orthorhombic AgIr2ScB2 (Cmmm)
functional: LDA
remark: doubtful: it includes the strain energy of another functional's geometry
energy of formation: -0.3 eV per atom

InAlBAs3 (Pmn21)
functional: PBEsol
volume: 21 Å³ per atom

MgAl2O4 spinel (Fd-3m), -2% biaxial strain in the (110) plane
functional: PBEsol
lowest optical phonon at the zone centre (negative if imaginary): 248.3 cm⁻¹
mean lattice thermal conductivity at 300 K: 39.53 W/(m K)
mean lattice thermal conductivity at 300 K with a single isotope of each element: 40.03 W/(m K)
experiment: unstrained MgAl2O4 (Fd-3m): thermal conductivity = 15 W/(m K) (ceramic)

tetragonal Au3AgCa8 (P422)
functional: AM05
energy of formation: -0.4 eV per atom

tetragonal AgScF4 (P4/mmm)
functional: r2SCAN+D3(BJ)-ATM
energy of formation: -3.2 eV per atom

arsenopyrite-type iridium dinitride, +1.5% uniaxial strain along [100]
functional: B3LYP+SOC
lowest optical phonon at the zone centre (negative if imaginary): 172.1 cm⁻¹

orthorhombic PbNi2Sc2 (Immm)
functional: PET-OMat-S (machine-learned potential)
lowest optical phonon at the zone centre (negative if imaginary): 68.65 cm⁻¹

tetragonal ordered La2YSn0.5Si0.5C (I4/mmm)
functional: WC
remark: doubtful: it includes the strain energy of another functional's geometry
energy of mixing from Y6SnSiC2 and La6SnSiC2 in the Fm-3m structure: 32.24 meV/atom

tetragonal MoKCs2BrF5 (I4mm)
functional: r2SCAN+D3(BJ)-ATM
volume: 23 Å³ per atom

orthorhombic PdK2S2 (Cmc21)
functional: PBEsol
mean electron mass: 0.74 electron masses

IrCoGeSi (Pmn21)
functional: HSE06
volume: 13 Å³ per atom

tetragonal KP3 (I4/mcm), on the lattice of RbP3
functional: M06-SX
calculated band gap: 2.1 eV

monoclinic ordered AlGaS2.5Se0.5 (C2)
functional: SevenNet-l3i5 (machine-learned potential)
remark: without LO-TO splitting
top optical phonon: 389 cm⁻¹

orthorhombic Pt5Mn (Cmmm)
functional: vdW-DF-C09
calculated band gap: 0.0 eV

orthorhombic B4AlSb3As2 (Imm2)
functional: PBEsol
volume: 18 Å³ per atom

CoNi3 (I4/mmm)
functional: AM05
energy of formation: 0.0 eV per atom